Calculated properties

VASP (PBE, initial state) gives the HS–Si–Si(O)(O)–Cl surface dimer under −0.5% strain a left-atom Si 2p BE shift of 0.33 eV.

VASP (PBEsol with hybrid band edges) gives SnS, doped with 10^18.8 cm⁻³ Tl, grown at 300 °C with anion share 1 (remark: an upper limit) a log10 of the compensating charge density in cm⁻³ of 12.

an optimally tuned hybrid (PBE-based, with a spin-orbit correction) gives BaSc2Se4 (space group Pnma, no. 62) a calculated difference between the minimum direct gap and the fundamental gap with the optimally tuned hybrid functional of 0.00 eV.

VASP (PBEsol) gives Cu3Au-type Ru3Ta at Ta richness 0.8 a mean surface energy of 2.76 J/m², a spread of work function values of 259 meV and a surface stress (mean) of 2.03 N/m.

RPBE gives the (201) surface of Tb2Cu2In (space group P4/mbm) a H adsorption energy (RPBE) of -0.59 eV, a *CH3 adsorption energy ΔE from RPBE of 0.44 eV and a relative adsorption energy E_ad(H) − E_ad(CH3) at the RPBE level of -1.03 eV.

r²SCAN predicts that Y5Cl (space group P-3m1) (remark: the magnetic order is undecided) has a highest magnetic moment on any atom of 0.15 Bohr magnetons, a net magnetization of 0.00 T and an absolute spin polarisation at the Fermi level of 0.0 %.

LDA predicts that ScAlTeO6 (space group P312) has a mass density of 5.19 g cm⁻³.

r²SCAN+rVV10 gives NdInTe4 (space group P4/nbm, no. 125) (remark: 4f moments left out) a magnetic moment per atom of 0.00 μB/atom.

r²SCAN predicts that NaBa2H5 (space group Cccm) has an enthalpy of formation of -0.54 eV atom⁻¹.

r²SCAN predicts that CaTaSbO6 (space group P312, no. 149) has a volume per atom of 13.4 Å³ per atom.

r²SCAN+rVV10 predicts that a Bi2O2Te(116) slab (space group I4/mmm, no. 139) has a surface energy γ of 0.60 J/m².

r²SCAN predicts that Y2Al2C3 (space group R-3m, no. 166) has a calculated energy gap of 0.00 eV.